{"compound": "interstitial H at the Σ7 (321)[-111] symmetric tilt grain boundary in CsCl-type NiAl", "system": "solute coverage 3.26 atoms/nm²", "method": "r2SCAN", "shortest hydrogen-nickel distance [Å]": 1.67, "shortest hydrogen-aluminum distance [Å]": 1.98, "normal expansion relative to the clean grain boundary [Å]": 0.11}